HSE06-D3(BJ)//r2SCAN+rVV10 gives the etch step (*O)Si(OH)3 + H2O(g) → *OH + Si(OH)4(g) (H2O breaking the last Si-O back bond; once the site has reacted with 2 H2O) on amorphous SiO2 surface with 1.4 free OH/nm² (at the Si that starts bonded to O at 1.62, O at 1.63, O at 1.63 and O at 1.64 Å, whose 1.64 Å bond breaks, 1.45 nm² cell) (remark: one patch of a glass that a learned potential made; one site of one small amorphous model; the surface is metastable, as it has a lower form) a theoretical gap of the thin slab with its surface states (before the step) of 7.07 eV, a highest occupied level of the slab (before the step, relative to vacuum) of -9.01 eV, a lowest unoccupied level of the slab (before the step, relative to vacuum) of -1.94 eV, a theoretical gap of the thin slab with its surface states (at the transition state) of 6.69 eV, a theoretical gap of the thin slab with its surface states (after the step, with any gaseous product gone) of 7.02 eV and a highest occupied level of the slab (after the step, with any gaseous product gone, relative to vacuum) of -8.66 eV. HSE06-D3(BJ)//r2SCAN+rVV10 predicts that the etch step (*N)3Si(OH) + H2O(g) + H2O(g) → (*N)2Si(OH)2 + *NH + H2O(g) (H2O breaking the Si-N back bond, with a second H2O as the proton's relay) on amorphous Si3N4 with NH2 and NH surface densities of 4.3 and 4.3 nm⁻² (at the Si that starts bonded to O at 1.65, N at 1.73, N at 1.78 and N at 1.79 Å, whose 1.78 Å bond breaks, 1.16 nm² cell) (remark: one patch of a glass that a learned potential made; one site of one small amorphous model; the surface is metastable, as it has a lower form) has a theoretical gap of the thin slab with its surface states (before the step) of 4.40 eV, a highest occupied level of the slab (before the step, relative to vacuum) of -5.23 eV, a lowest unoccupied level of the slab (before the step, relative to vacuum) of -0.84 eV and a theoretical gap of the thin slab with its surface states (at the transition state) of 4.36 eV. HSE06-D3(BJ)//r2SCAN+rVV10 predicts that the etch step (*Ge)3Ge(OH) + H2O(g) → (*Ge)2Ge(OH)2 + *GeH (H2O breaking the Ge-Ge back bond) on Ge(111) with a monolayer of H (one on each outermost Ge atom) (1.25 nm² cell) (remark: its k-points omit Γ, so the gap may be too wide) has a theoretical gap of the thin slab with its surface states (before the step) of 1.82 eV, a highest occupied level of the slab (before the step, relative to vacuum) of -4.94 eV, a lowest unoccupied level of the slab (before the step, relative to vacuum) of -3.12 eV, a theoretical gap of the thin slab with its surface states (at the transition state) of 1.76 eV and a theoretical gap of the thin slab with its surface states (with the products adsorbed) of 1.88 eV.